DFT results

## coherently strained Cu on Ti(0001)
r²SCAN+rVV10 results
remark: this method missed its lab check on wetting; the slab's magnetism may be an artefact
energy per atom to add monolayer 1 from the unstrained bulk metal (negative if it wets): -0.05 eV
energy per atom to add monolayer 2 from the unstrained bulk metal: 0.42 eV
energy per atom to add monolayer 3 from the unstrained bulk metal: 0.33 eV
change in surface energy from the first monolayer, against the bulk metal: -0.10 J/m²
binding energy per atom of the first monolayer against free atoms (positive if bound): 4.18 eV
energy per atom to bury the first monolayer under the substrate's top layer: 0.56 eV

## loss of neutral NH₃ from ScCl₃(NH₃)⁻ to form ScCl₃⁻ in the gas phase
ωB97M-V//ωB97X-D3(BJ) results
remark: not checked against measurements
dissociation energy at 0 K: 0.37 eV

## methylated amorphous SiO2 (a model of SiOCH), with 2.8 Si-CH3 and 1.4 OH per nm², reaction [C3H8Si]H* + RuO4 → [C3H8Si]ORuO2(OH)* at a full inhibitor layer of (dimethylamino)trimethylsilane (bound by SiMe3(NMe2) + H* → SiC3H9* + C2H7N; 0.7 per nm²), 1.45 nm² cell
r²SCAN+rVV10 results
remark: not checked against measurements; an unconfirmed saddle; one patch of a glass that a learned potential made; the slab may have a lower form
transition-state energy (relative to the separated reactants): 0.76 eV
activation barrier (from the adsorbed state): 1.36 eV

## bare W(110), reaction CF3C2H4SH → C3H4F3S* + H* (by C-H scission), 1.13 nm² cell
r²SCAN+rVV10 results
Bader charge of the reacting W atom at the transition state: 0.20 e
Bader charge of the reacting C atom at the transition state: -0.14 e
Bader charge of the reacting H atom at the transition state: -0.16 e

## second transition state in the aqueous cleavage of the Mo-O bond of MoO2(OH)-OMoO2OH (a cluster model of MoO3) by H2O2 (keeping its O-O bond), 3 further explicit waters, etchant at 1 mol/L, a path on which the metal first binds the new group; at this point: H transfer
B3LYP-D4/C-PCM results
Mo-O distance (bond to the leaving group): 2.001 Å
magnitude of the imaginary frequency: 426 cm-1

## wurtzite AlN (P63mc), Ga on Al's site next to O on N's site, charge +1, atom: N with 3 Al at 1.89 to 1.90 Å and 1 Ga at 1.90 Å, 1.9 Å from the defect
PBEsol ΔSCF on r²SCAN geometries results
remark: such values missed their lab check
core-level N 1s binding-energy shift (relative to the perfect crystal): 0.72 eV

## antipolar Pbca polymorph of Hf₀.₅Zr₀.₅O₂ co-substituted with yttrium (12.5% of metal sites) and titanium (6.25% of metal sites) and compensated by oxygen vacancies (3.12% of oxygen sites), 0 GPa, Hf₁₃Zr₁₃Y₄Ti₂O₆₂ quasirandom supercell, single configuration
r2SCAN meta-GGA results
remark: not checked against measurements
energy relative to the polar Pca21 phase: -7.8 meV per formula unit

## AlN (wurtzite), Ca content 16.7% and Zr content 16.7% of cation sites, (0001) film, 0% epitaxial strain, one Al₃₂Ca₈Zr₈N₄₈ SQS supercell
r²SCAN+rVV10 results
remark: not checked against measurements
static permittivity perpendicular to c (at fixed strain): 10.23
static permittivity along c (at fixed strain): 13.37

## glassy ZrO₂, reaction Zr-O + H2 → Zr-H + H-O of one molecule with one Zr-O bond, a single typical 2.13 Å bond between the attacked Zr (bound to 6 O) and the leaving O (bound to 3 Zr, angles to the bond 110° and 143°)
PBE0-D3(BJ) on r²SCAN+rVV10 geometries results
remark: a learned potential made the glass; the attacked bond doesn't fully break
calculated gap of the cell at Γ (at the transition state): 5.26 eV
calculated gap of the cell at Γ (in the product): 4.83 eV

## gas-phase reaction HfF4 + H2S → HfF3(SH) + HF
PBE0-D3(BJ) results
remark: not checked against measurements
reaction enthalpy at 298 K: 82.5 kJ/mol
reaction entropy at 298 K and 1 bar: 18 J/(mol K)

## Cl-covered Si(001)-2×1, strained by −3.0% in its plane, reaction H(g) + Cl* → HCl(g) (abstraction by a radical) at a surface Si atom, 2.22 nm² cell
RPBE//r²SCAN+rVV10 results
remark: r2SCAN+rVV10 missed its lab check on barriers
activation barrier (from the adsorbed state): 0.21 eV
transition-state energy (relative to the separated reactants): 0.25 eV
reverse barrier (from the adsorbed products): 0.97 eV
overall barrier (largest rise from any state to a later one, desorption included): 0.25 eV

## zinc-blende Si₀.₅Ge₀.₅ (No. 216), point defect Cu_Si, an ordered alloy, charge -2, spin 1/2, about Cs symmetry, nucleus: Si with 4 Ge at 2.39 to 2.41 Å, 5.96 Å from the atom with the most spin
r²SCAN on HSE06 geometries results
net spin on the atom (in its Voronoi cell): 0.013 electrons

## bond scission of adsorbed COH that gives CO* and H* on iridium (211)
harmonic transition-state theory on r²SCAN+rVV10//rev-vdW-DF2 results
remark: the same calculation in rev-vdW-DF2 missed its lab check on barriers
log10 of the forward rate constant in s⁻¹ (200 °C): 9.7
log10 of the forward rate constant in s⁻¹ (300 °C): 10.2
log10 of the forward rate constant in s⁻¹ (400 °C): 10.6
log10 of the backward rate constant in s⁻¹ (300 °C, per site at unit coverages): -2.5

## cubic diamond (C), Be_C-Hᵢ associate, charge -1, Cs symmetry, local vibrational mode: the 3rd highest of 3
r2SCAN meta-GGA results
isotope shift of the harmonic wavenumber (D in place of the defect's H): -11.8 cm-1
harmonic H/D wavenumber ratio (D in place of the defect's H): 1.008

## a Si dangling bond (backed by two N and one O) near the interface of Si2N2O on Si(001), 3.4 Å into the amorphous Si2N2O from interface 2, total charge 0, reaction: Si• + H2 → Si-H + H
LC-ωPBE results
remark: one path at one site in one model; the released atom ends up bonded, not free; an end point may not be fully relaxed; not checked against measurements
energy of the initial state relative to the neutral dangling bond alone and H2 in the gas: 0.35 eV
energy of the transition state relative to the neutral dangling bond alone and H2 in the gas: 1.21 eV
reaction energy from separated reactants to separated products: 0.77 eV

## monoclinic Ga₂O₃, N_O-V_Ga associate, most favourable atomic arrangement for each defect charge
HSE06 hybrid DFT results
remark: an unsure charge correction; its two charges lie on unlike sites or axes; not checked against measurements
pressure coefficient of the transition level's height above the valence band (+4/+3): -31 meV/GPa
pressure coefficient of the transition level's depth below the conduction band (+4/+3): 77 meV/GPa